First-principles data

Calculations on the (110) surface of Mg4La5Al in P4/mmm (5.5 Å film) with BEEF-vdW yield a density of states within about 0.2 eV of the Fermi energy of 1.628 states/eV per atom. Calculations on the LiMgPdSn (110) surface in F-43m, No. 216 (film 4.5 angstroms in thickness) with r2SCAN+rVV10 yield a density of states within about 0.2 eV of the Fermi energy of 0.425 states/eV per atom. With PBEsol, we obtain for the CrMoCN (11-20) surface in P-3m1, No. 164 (film 4.1 angstroms in thickness) a density of states within about 0.2 eV of the Fermi energy of 0.798 states/eV per atom. With r2SCAN, we obtain for a (10-11) film of Mn3Sn2 (about 9 Å thick, with Si for the outermost Sn) (remark: doubtful: the result may owe much to the strain of another method's geometry) a density of states within about 0.2 eV of the Fermi energy of 0.708 states/eV per atom, an electron spin polarization in an energy window around EF of -15.65 % and a highest spin moment of any atom of 3.514 μ_B. With r2SCAN, we obtain for the V8Ir (110) surface in I4/mmm, No. 139 (film 12.6 angstroms in thickness) a density of states within about 0.2 eV of the Fermi energy of 1.060 states/eV per atom. With GAM, we obtain for a (110) film of PtAg3Zn4 (about 8 Å thick, with Au for the outermost Ag) (remark: doubtful) a density of states within about 0.2 eV of the Fermi energy of 0.326 states/eV per atom. Calculations on the C14 MgIr2 (10-10) surface (film 4.5 angstroms in thickness) with r2SCAN+SOC yield a density of states within about 0.2 eV of the Fermi energy of 0.732 states/eV per atom. With LDA, we obtain for the (10-10) surface of Au in Fm-3m (11.1 Å film) (remark: doubtful) a density of states within about 0.2 eV of the Fermi energy of 0.292 states/eV per atom.